First-principles data

formula	case	method	remark	result
an isolated pair of neutral Ta and Ir atoms	lowest electronic state found, head-on collision, by centre-of-mass energy	scalar-relativistic ωB97M-V	not checked against measurements	distance of closest approach r0 at E = 300 eV 0.985 Å; distance of closest approach r0 at E = 1000 eV 0.762 Å; distance of closest approach r0 at E = 3000 eV 0.580 Å
pair of neutral Zn and W atoms in vacuum	lowest-energy electronic solution found, head-on encounter, energy as ECM	scalar-relativistic MP2	not checked against measurements; lacks spin-orbit coupling, which matters here	distance of closest approach r0 at E = 1 eV 2.056 Å; distance of closest approach r0 at E = 3 eV 1.896 Å; distance of closest approach r0 at E = 30 eV 1.376 Å; distance of closest approach r0 at E = 100 eV 1.100 Å